DFT results

Crystal	Symmetry	System	Theory	Remark	Result
Mg₉Si₅	P6₃/m	Bi_Mg center (11-fold site), 1 in 18	HSE	-	mean density of states in a window of roughly ±0.4 eV centred on EF 0.132 states/eV per atom
Br₃ClFr₄	Pm3̄m	neutral Brᵢ center, 32-atom cell	r²SCAN	-	displacement d_max of the most displaced host atom 0.405 Å
BaSrPtSi	R3m	(11-20) surface, 4.3 Å film	r²SCAN+SOC	doubtful: it includes the strain energy of another functional's geometry	surface energy γ 0.62 J/m^2
B20 CoSi	P2₁3	-	rSCAN	-	calculated electronic gap between occupied and empty levels 0.000 eV
HfS₈Sn₂Zr	I4̄m2	neutral Hf_Sn center (site 1 of 2), 24-atom cell, from the pure elements	PET-OMat-S+D3(BJ) (machine-learned potential)	-	formation energy E_f -2.41 eV
Fe₃Pd₅(110) slab	P4/mmm	5.7 Å film	GGA-PBEsol	-	surface energy γ 2.08 J/m^2
AlFeGe(001) slab	P4/nmm	10.9 Å film	GGA-PBEsol	-	work function 4.18 eV
Co₃Ni₂Pt₄	-	(100)-oriented slab, about 8 Å thick (on the ordered crystal's own axes)	GGA-PBEsol	-	work function 4.83 eV
TaNb3Ru2	Amm2	-	r²SCAN+D3(BJ)-ATM+SOC	-	mixing energy relative to Ta₂Ru and Nb₂Ru in the I4/mmm structure -0.143 meV atom⁻¹
BaCa₂PtSr	P2/m	Zr_Ca center, 1 in 12	HSE	doubtful: it includes the strain energy of another functional's geometry	substitution energy 1.35 eV
Na2TiF6	P-31m	-	DD-r²SCANH	-	calculated max. energy gap near EF 10.93 eV; calculated electronic gap between occupied and empty levels 10.93 eV
BaTiF6	-	(11-20) film, about 7 Å thick, with Br for the outermost F	N12-SX	-	calculated bandgap 3.18 eV
BaGe₃Zn	I4mm	Al_Zn center, 1 in 5	r²SCAN	-	substitution energy 0.05 eV
CsKSe	P4/nmm	-	SOGGA11	doubtful: it relaxed to a cell whose proportions differ from the given one's by over 8%	cell volume per atom 50.0 Å3/atom
CoFeGaTi	F4̄3m	neutral Fe_Co center, 32-atom cell, from the pure elements	vdW-DF	doubtful: it includes the strain energy of another functional's geometry	formation energy E_f 0.39 eV
Ga₅N₂P₂Sb(112̄0) slab	R3m	3.6 Å film	BEEF-vdW	-	calculated bandgap 1.83 eV
MgOs₂Ti	Cmmm	-	PET-MAD-S 1.6 (machine-learned potential)	-	G_Hill 71.17 GPa; Young's modulus (Voigt–Reuss–Hill average) 185.9 GPa; Poisson's ratio (Hill) 0.306; longitudinal wave velocity of the polycrystalline aggregate 4.491 km s⁻¹; aggregate shear-wave velocity VS 2.375 km s⁻¹; elastic Debye temperature θD 321.3 K
Rb4SSe	R-3m	Cs substituting for Rb (10-fold site), 1 in 16	r²SCAN	-	lattice parameter a 5.612 Å; lattice constant c 27.48 Å; ⟨dNN⟩ (dopant site, 10-fold coordination) 3.758 Å; relative change in mean atomic volume 0.994 %
Al₂Co₃Mo(110) slab	P4/mmm	9.7 Å film	r²SCAN	-	work function 4.72 eV
Pb6SSe4Te	P1	neutral S-on-Pb antisite (next to 6 Se), 36-atom cell, from the pure elements	SOGGA11	doubtful: it includes the strain energy of another functional's geometry	formation energy E_f 3.89 eV
Cu2CdGeS4	I-42m	(100) surface, 13.6 Å film	r²SCAN	-	avg. NN distance rNN 2.258 Å; distance between the top and bottom atomic planes of the slab 13.80 Å; shortest interatomic distance 2.146 Å
Zn2Si2PSbAs2	C2	-	GGA-PBEsol	-	cell volume per atom 22.0 Å3/atom
HfPt₂Se₈Ti	-	Al_Pt center (site 1 of 2) in a sheet, 1 in 4	rMS-RPBEl	-	calculated max. energy gap near EF 0.674 eV; calculated electronic gap between occupied and empty levels 0.000 eV
Ir₂MgTi₂	-	(101)-oriented slab, about 11 Å thick (on the ordered crystal's own axes), with Co for the outermost Ir	HSE	-	calculated bandgap 0.00 eV
PtSiY₂(001) slab	P2₁/m	7.3 Å film	HSE	doubtful	work function 2.52 eV
Mo₃Ti₂(100) slab	C2/m	19.0 Å film	WC	doubtful: it includes the strain energy of another functional's geometry	surface energy γ 2.47 J/m^2
Mo₇W₅(100) slab	C2/m	20.0 Å film	HSE	-	calculated bandgap 0.00 eV
PbSSeSn(112̄0) slab	R3m	8.4 Å film	r²SCAN+rVV10	doubtful: the cells may differ in a second way, such as a distortion that only some of them made, so their differences needn't come from the stated change	conduction band minimum below the vacuum level 3.42 eV
CdMgS₃Zn	Pm	-	B3PW91	doubtful: it includes the strain energy of another functional's geometry	mixing energy relative to CdZn₂S₃ and CdMg₂S₃ in the R3m structure 3.466 meV atom⁻¹
PuIn	P4/mmm	(110) surface, 8.8 Å film	GGA-PBEsol	-	avg. NN distance rNN 3.083 Å; distance between the top and bottom atomic planes of the slab 6.650 Å; shortest interatomic distance 3.044 Å
KO₂Sc	P6₃/mmc	S_O center, 1 in 16	HSE	-	calculated max. energy gap near EF 4.604 eV; calculated electronic gap between occupied and empty levels 4.604 eV
SScSe(001) slab	C2/m	15.1 Å film	r²SCAN+SOC	-	calculated minimum direct energy gap 1.305 eV